Computed values

- Bi3InS6 (Cmc21, orthorhombic): DFT-r2SCAN mean electron effective mass 0.76 electron masses
- BaGa2Se4 (Cccm, orthorhombic), +0.75% (010) biaxial strain: DFT (LDA) mean electron effective mass 0.38 electron masses
- Cd2Pb4Se3S3 (P1, triclinic): DFT-r2SCAN (remark: doubtful) mean electron effective mass 0.24 electron masses
- Ga2Al2BAs5 (P1, triclinic), P1 chemical order, 63% hetero-pairs: DFT-PBEsol (remark: doubtful: it relaxed to a cell whose proportions differ from the given one's by over 8%) mean electron effective mass 0.31 electron masses